Simulation summary

[r2SCAN+D3(BJ)] C7H3F2N (P21/m) (remark: doubtful): reciprocal of the direction-averaged inverse hole effective mass = 3.101 m_0
[PET-OMat-S (machine-learned potential)] MgScSi6 (P4/mmm): heat of formation = 0.07 eV/atom
[PBEsol] AgCo2Ge4 (R-3m): bulk modulus B_0 = 119 GPa
[PBEsol] CrTaF6 (P4/mmm), P4/mmm order with 33% unlike pairs: average volume per atom = 15.9 Å3/atom
[PBEsol] hexagonal U3O8: softest optical mode frequency at q = 0 (negative if unstable) = 74.21 1/cm
[r²SCAN] VGeO4 (I-4): C44 = 8.59 GPa, largest on-site spin moment = 0.798 Bohr magnetons, ν_H = 0.237, longitudinal acoustic velocity (polycrystalline average) = 3.425 km/s, polycrystalline shear wave velocity = 2.010 km/s, Debye temperature from elastic wave velocities = 254.1 K
[HSE06] AgLiMnAsTe4 (I-4): magnetization M = 0.50 Bohr magnetons per atom
[PBEsol] Cs2PbTe2 (Ibam) (remark: doubtful): electron band mass = 1.24 m_0